Simulation summary

Task: estimate the PBEsol result for IrCo2PtAl4 (space group R-3m).
Answer: cell volume per atom 13 Å³ per atom

Q: What does PBEsol give for Au7Pd2In2 (space group C2/m)?
A: The cell volume per atom is 18 Å³ per atom.

Q: What does SG4 give for Sn2BiSbSe2S3 (space group Cm)?
A: The 589 nm reflectivity is 55.12 %, the refractive index at a wavelength of 589 nm is 4.024, the k at 589 nm is 3.260, the refractive index at a wavelength of 193 nm is 1.115 and the k at 193 nm is 1.625.

Q: What does r²SCAN give for KRhSe2 (space group R-3m) (+2% uniaxial deformation along [0001])?
A: The cell volume per atom is 23 Å³ per atom.

Q: What does HSE06 give for CoRhNiAg (space group Cmm2)?
A: The density of states N(E) averaged over approximately EF ± 0.2 eV is 0.465 states/eV per atom, the DOS spin polarization near EF is -41.11 % and the highest spin moment of any atom is 2.157 Bohr magnetons.

Q: What does HSE06 give for SnC (space group R3m)?
A: The ρ_calc is 6.833 g/cm3, the average distance from each atom to its closest neighbor is 2.176 Å, the lattice constant a is 3.554 Å, the length of lattice vector c is 252.6 Å and the average distance from the Sn site to its 4 nearest neighbors is 2.177 Å.

Q: What does SevenNet-0 (machine-learned potential) give for PtCu3Al6 (space group P3m1)?
A: The polycrystalline shear modulus in the Voigt-Reuss-Hill approximation is 21.10 GPa, the E_Hill is 59.70 GPa, the c11 is 148.4 GPa, the c12 is 104.7 GPa, the c13 is 89.90 GPa and the c33 is 187.0 GPa.

Q: What does OFR2 give for AlB5N3Sb3 (space group Amm2) (at the lattice parameters of AlB5N3As3) (remark: doubtful)?
A: The density of states N(E) averaged over approximately EF ± 0.4 eV is 0.254 states/eV per atom.